Within r2SCAN-D4//ωB97X-D3(BJ), the ZrF$_4$···SiH$_3$ pre-reaction complex for gas-phase abstraction leading to ZrF$_3$ + SiH$_3$F (doublet) (remark: not checked against measurements) is found to have an enthalpy minus the summed enthalpies of the isolated reactants, all at 298 K of -16.5 kJ/mol. Within r2SCAN-D4//ωB97X-D3(BJ), the reactant complex of the gas-phase reaction Al(CH3CH(CH3)O)(CH3)2 + HOSiH2OSiH2OH → Al(OSiH2OSiH2OH)(CH3)2 + CH3CH(CH3)OH (singlet; path: proton relay through the neighboring OH; second reactant: a molecular model of a pair of neighbouring silanols; surface modeled: silica) (remark: not checked against measurements) is found to have an enthalpy minus the summed enthalpies of the isolated reactants, all at 298 K of -116.2 kJ/mol. the reactant complex of the gas-phase reaction Zr(N(CH3)2)4 + Si(NH2)4 → Zr(NHSi(NH2)3)(N(CH3)2)3 + HN(CH3)2 (singlet; second reactant: a molecular model of an amino group; surface modeled: silicon nitride) was studied in r2SCAN-D4//ωB97X-D3(BJ) (remark: not checked against measurements), where its enthalpy minus the summed enthalpies of the isolated reactants, all at 298 K equals -56.1 kJ/mol. the reactant complex of the gas-phase oxidative addition CoCp(CO) + CH3OH → CoH(CH3O)Cp(CO) (triplet) was studied in ωB97M-V//ωB97X-D3(BJ) (remark: not checked against measurements), where its enthalpy minus the summed enthalpies of the isolated reactants, all at 298 K equals -39.1 kJ/mol.